* amorphous-phase InGaZnO4, O atom (bonded to 2 In and 1 Ga; 3.49 Å from the defect) at an O vacancy (charge +2; the missing O was bonded to 2 In and 2 Zn; nearest metals Zn at 2.1 Å, In at 2.3 Å, In at 2.4 Å, Zn at 2.6 Å and Ga at 3.2 Å): r2SCAN meta-GGA (remark: such values missed their lab check; a learned potential made the glass) ¹⁷O C_Q 5.66 MHz, electric-field-gradient (EFG) asymmetry η 0.27